Calculated properties

compound  case  functional  remark  result
gas-phase reaction CH2I2 → CH2I + I  -  r2SCAN-D4//PBE0-D3(BJ)  -  bond dissociation enthalpy at 298 K 191.7 kJ/mol
gas-phase reaction Zr(tBu)(OMe)3 → Zr(OMe)3 + tBu  -  PBE0-D3(BJ)  not checked against measurements  bond dissociation enthalpy at 298 K 236.2 kJ/mol; molar reaction entropy Δ_rS_m at 298 K and 1 bar 203 J/(mol K)
gas-phase reaction Cu(NEtMe) → Cu + NEtMe  -  PBE0-D3(BJ)  not checked against measurements  bond dissociation enthalpy at 298 K 173.1 kJ/mol; molar reaction entropy Δ_rS_m at 298 K and 1 bar 130 J/(mol K)
gas-phase reaction YCp2(iBu) → YCp2 + iBu  -  CCSD(T)//PBE0-D3(BJ)  not checked against measurements; the program warned about an electronic state  bond dissociation enthalpy at 298 K 292.0 kJ/mol
gas-phase reaction V(NtBu)(OtBu)3 → V(NtBu)(OtBu)2 + OtBu  -  PBE0-D3(BJ)  not checked against measurements  bond dissociation enthalpy at 298 K 339.5 kJ/mol; molar reaction entropy Δ_rS_m at 298 K and 1 bar 227 J/(mol K)
gas-phase reaction TaCl2(NH2)3 → TaCl(NH2)3 + Cl  -  CCSD(T)//PBE0-D3(BJ)  -  bond dissociation enthalpy at 298 K 413.4 kJ/mol
the gas-phase reaction Cu(hfac)(SMe2) → Cu(hfac) + Me2S  hfac: hexafluoroacetylacetonato  PBE0-D3(BJ)  this method missed its lab check  bond dissociation enthalpy at 298 K 148.4 kJ/mol; molar reaction entropy Δ_rS_m at 298 K and 1 bar 151 J/(mol K)
gas-phase reaction Ba(allyl)2 → Ba(allyl) + allyl  -  r2SCAN-D4//PBE0-D3(BJ)  not checked against measurements  bond dissociation enthalpy at 298 K 222.9 kJ/mol
gas-phase reaction SiH3(OEt) → SiH3 + OEt  -  r2SCAN-D4//PBE0-D3(BJ)  not checked against measurements  bond dissociation enthalpy at 298 K 423.4 kJ/mol
gas-phase reaction MnCp(CO)2(PMe3) → MnCp(CO)2 + PMe3  -  CCSD(T)//PBE0-D3(BJ)  a ground state's spin is unsure  bond dissociation enthalpy at 298 K 241.4 kJ/mol
the gas-phase reaction TeCl(NEt2) → TeCl + NEt2  -  CCSD(T)//PBE0-D3(BJ)  not checked against measurements; spin-orbit coupling is treated only roughly  bond dissociation enthalpy at 298 K 199.2 kJ/mol
gas-phase reaction Hf(NHiPr)(NMe2)3 → Hf(NMe2)3 + NHiPr  -  r2SCAN-D4//PBE0-D3(BJ)  not checked against measurements  bond dissociation enthalpy at 298 K 395.3 kJ/mol
gas-phase reaction LuH3 → LuH2 + H  -  r2SCAN-D4//PBE0-D3(BJ)  not checked against measurements  bond dissociation enthalpy at 298 K 291.4 kJ/mol
gas-phase reaction MgCp(SMe) → MgCp + SMe  -  ωB97M-V//PBE0-D3(BJ)  not checked against measurements  bond dissociation enthalpy at 298 K 324.4 kJ/mol; ΔGr at 298 K and 1 bar 285 kJ/mol; ΔGr at 500 K and 1 bar 254 kJ/mol; ΔGr at 700 K and 1 bar 224 kJ/mol
gas-phase reaction BMe2F → BMe2 + F  -  CCSD(T)//PBE0-D3(BJ)  not checked against measurements  bond dissociation enthalpy at 298 K 707.6 kJ/mol
gas-phase reaction ZnHEt → ZnH + Et  -  CCSD(T)//PBE0-D3(BJ)  the same calculation in ωB97M-V missed its lab check  bond dissociation enthalpy at 298 K 298.5 kJ/mol